Simulation summary

EV93 run on C6H5FN2 (No. 2), under an applied pressure of 4 GPa (remark: doubtful) finished: hole effective mass m_h* harmonically averaged over directions = 4.855 m0
r2SCAN+D3(BJ) run on HfZr2S3Se3 (No. 146), uniaxial [11-20] strain of -1.5%, laterally clamped finished: hole effective mass m_h* harmonically averaged over directions = 0.318 m0, E_strained − E_unstrained = 2.398 meV/atom, uniaxial stress (tension positive) = -2.060 GPa
r²SCAN run on La2TaNbO8 (No. 3), +0.75% shear deformation between [100] and [010] finished: hole effective mass m_h* harmonically averaged over directions = 1.934 m0, E_strained − E_unstrained = 0.146 meV/atom, τ = 0.442 GPa
rVV10 run on COTe (No. 160), under an applied pressure of 1 GPa finished: hole effective mass m_h* harmonically averaged over directions = 1.223 m0
PBEsol run on PbHfO3 (No. 46) finished: hole effective mass m_h* harmonically averaged over directions = 1.347 m0
GLLB-SC run on AlGaTe2 (Cm), +1.5% biaxial strain in the (001) plane finished: hole effective mass m_h* harmonically averaged over directions = 0.350 m0
MS2 run on BaAg2SnSe3Te (P1) finished: hole effective mass m_h* harmonically averaged over directions = 0.348 m0
AM05 run on Cu2MnHfS4 (No. 42) finished: hole effective mass m_h* harmonically averaged over directions = 1.095 m0, highest spin magnetic moment among all atomic sites = 4.067 μ_B
r2SCAN+rVV10 run on PtSeO4 (No. 63) finished: hole effective mass m_h* harmonically averaged over directions = 2.329 m0
PBEsol run on MgZn5S5Se (P3m1) finished: hole effective mass m_h* harmonically averaged over directions = 0.415 m0
PBEsol run on Ba2CaSe3 (No. 164) finished: hole effective mass m_h* harmonically averaged over directions = 0.466 m0, polycrystalline shear modulus in the Voigt-Reuss-Hill approximation = 24.76 GPa, VRH Young's modulus = 62.42 GPa, elastic stiffness coefficient c11 = 72.35 GPa, elastic stiffness coefficient c12 = 24.54 GPa
rVV10 run on urea (CH4N2O), under an applied pressure of 6 GPa finished: hole effective mass m_h* harmonically averaged over directions = 4.098 m0